At the PBE+U level, GdNi3Sn6 (Pmmn) shows a formation energy of -0.24 eV per atom.

According to DFT-PBEsol, WMoS3O (P1) has a volume of 15.4 Å³ per atom.